DFT results

Task: estimate the WC result for La3Au2 intermetallic [P4/mbm] (remark: doubtful: it includes the strain energy of another functional's geometry).
Answer: formation energy -0.6 eV/atom

Task: estimate the r²SCAN+SOC result for Y2PbC [P63/mmc].
Answer: formation energy -0.7 eV/atom

Task: estimate the r2SCAN result for Cd3Sn2Se2Te3 [C2/m] (+0.75% biaxial strain in the (001) plane).
Answer: longest distance from Cd to its first shell of neighbours 3.127 Å and strain normal to the (001) plane -0.601 %

Task: estimate the HSE06 result for BiTlF6 (bismuth thallium fluoride) [Fm-3m] (+1.2% uniaxial strain along [001]).
Answer: volume 22 Å³/atom

Q: What does PBEsol0 give for monoclinic CaGe2O5 (+5.4% shear strain between [100] and [010])?
A: The calculated band gap is 5.3 eV.

Task: estimate the LDA result for Os2Au5Si (osmium gold silicide) [Pbam].
Answer: density of states within about 0.4 eV of the Fermi level 0.608 states/eV per atom

Task: estimate the PBEsol result for Sn2BiScSe2S3 [Cm] (+3.6% biaxial strain in the (001) plane, other dimensions held) (remark: doubtful).
Answer: electron effective mass 0.25 m_e

Q: What does PET-OMat-S (machine-learned potential) give for HfNbV2N4 [P4/mmm]?
A: The elastic constant C44 is 95.04 GPa, the Poisson's ratio (Hill average) is 0.275, the longitudinal speed of sound in a polycrystal is 7.213 km/s, the transverse speed of sound in a polycrystal is 4.022 km/s and the elastic Debye temperature is 612.3 K.